Simulation summary

[PBEsol] Bi2Zn2Ca (space group P-3m1) (remark: without LO-TO splitting): highest Γ-point phonon frequency = 171 1/cm
[PBEsol] TiRhAgSn (space group F-43m) (remark: without LO-TO splitting): highest Γ-point phonon frequency = 188 1/cm
[MACE-MPA-0 (machine-learned potential)] W2V5Ti (space group I4/mmm) (remark: without LO-TO splitting): highest Γ-point phonon frequency = 274 1/cm
[PET-OMAD-S (machine-learned potential)] NbZrSi2P2 (space group P4mm) (remark: without LO-TO splitting): highest Γ-point phonon frequency = 411 1/cm